First-principles data

Within r2SCAN+rVV10, antipolar orthorhombic (Pbca) Hf0.5Zr0.5O2 with Si on 6.25% of the cation sites (clamped to the polar phase's (001) plane at 0% biaxial strain, in its own lowest orientation, one quasi-random Hf15Zr15Si2O64 cell) is found to have an effective coordination number of O of 3.1 and a mean bond length of O of 2.082 Å.

Within harmonic transition-state theory on rev-vdW-DF2, the reaction IrH* → Ir* + H* on Si-terminated IrSi(011) (axes b < a < c) (remark: this method missed its lab check on barriers) is found to have a log10 of the forward rate constant in s⁻¹ (200 °C) of 5.2, a log10 of the forward rate constant in s⁻¹ (300 °C) of 6.6, a log10 of the forward rate constant in s⁻¹ (400 °C) of 7.5 and a log10 of the backward rate constant in s⁻¹ (300 °C, per site at unit coverages) of 8.7.

the gas-phase dissociative ionization e⁻ + Si2H5(NiPr2) → SiH3SiHN(CH(CH3)2)2⁺ + H + 2 e⁻ (parent molecule: (diisopropylamino)disilane) was studied in ωB97M-V//ωB97X-D3(BJ) (remark: not checked against measurements), where its thermochemical threshold energy at 0 K equals 9.37 eV.

The reaction Sn* + 2 AlCl3(g) → [2 Al in Sn's place, with 2 Cl adsorbed]* + SnCl4(g) at a top Sn atom (originally bonded to 5 O) on clean rutile SnO2(110) surface (surface unit cell of 1.29 nm²) was studied in ωB97M-V//r2SCAN+rVV10 (remark: not checked against measurements; sensitive to the slab's thickness; the new atom lies far from the old one's site), where its reaction energy of the conversion equals -4.82 eV.